r2SCAN meta-GGA gives orthorhombic Au₄AgSn₃ (Pmm2) (+1% [001] uniaxial strain) a density of states within about 0.2 eV of the Fermi energy of 0.370 states/eV per atom, an E(ε) − E(0) of 0.184 meV per atom and a uniaxial tensile stress (negative in compression) of 0.202 GPa. r2SCAN meta-GGA predicts that CaCu4Sn (F-43m) has a mean atomic volume of 15.5 Å3/atom. r2SCAN meta-GGA gives Ga3AlN4 (R3m) (-0.8% uniaxial strain along [11-20]) a mean atomic volume of 11.1 Å3/atom. r2SCAN meta-GGA gives Nb3Co2Al3 (P-62m) (on the lattice of Nb3Co2In3) (remark: without LO-TO splitting) a top zone-centre optical mode of 254 1/cm. DFT (PBEsol) gives tetragonal AgMg₂InO₄ (I4̄2m) a mean atomic volume of 13.8 Å3/atom. PBEsol on HSE06 bands with spin–orbit coupling predicts that CaZn3O4 (Amm2) has a μ_n (directional avg., T = 300 K) of 190.9 cm²/Vs. r2SCAN meta-GGA predicts that rhombohedral Ga₅P₂As₂Sb (R3m) (-0.5% (101̄0) biaxial strain) has an E(ε) − E(0) of 0.552 meV per atom and an average in-plane stress (tensile positive) of -0.792 GPa. EAM (force field) gives hexagonal PtNi₂Cu₃ (P6̄m2) a mean atomic volume of 11.9 Å3/atom. DFT-LDA gives tetragonal MgAl₂Te₄ (P4̄2m) a mean atomic volume of 30.6 Å3/atom. DFT (PBEsol) predicts that hexagonal CdO (cadmium oxide) (P6₃/m) has a softest optical mode frequency at q = 0 (negative if unstable) of 40.06 1/cm, an orientation-averaged phonon thermal conductivity at 300 K of 4.432 W m-1 K-1, an in-plane (⊥ c) lattice thermal conductivity at 300 K of 3.174 W m-1 K-1, a c-axis lattice thermal conductivity at 300 K of 6.947 W m-1 K-1 and a κ_l,avg (300 K, no isotope scattering) of 4.500 W m-1 K-1. TASK predicts that rhombohedral MnPtCl₆ (R3̄) has a maximum atom-resolved spin moment of 4.521 μB. optB88-vdW predicts that Hf2RuAu (Fm-3m) has a density of states within about 0.2 eV of the Fermi energy of 0.791 states/eV per atom, a Fermi velocity averaged over the Fermi surface of 4.777 10⁵ m/s, a G_VRH of 25.28 GPa, an E_Hill of 72.27 GPa, an elastic constant C11 of 182.4 GPa and an elastic constant C12 of 164.5 GPa. DFT (PBEsol) gives Zn3CdSeS2Te (Cm) a ΔH_f of -0.62 eV atom⁻¹. r2SCAN0 gives rhombohedral Sb₂Se₂Te (R3m) (+1% [0001] uniaxial strain) (remark: doubtful: the step to a band edge, which was taken from another method's bands, may not hold here) a calculated smallest direct gap of 0.941 eV. rVV10 predicts that tetragonal HfZrRu₂Sb₂ (P4̄m2) (+1.2% [110] uniaxial strain) has a mean atomic volume of 21.8 Å3/atom. LDA+U predicts that tetragonal VSe₂ (vanadium diselenide) (P4₂/mnm) has a density of states within about 0.2 eV of the Fermi energy of 0.516 states/eV per atom, a spin polarisation near the Fermi level of 66.85 % and a maximum atom-resolved spin moment of 1.455 μB.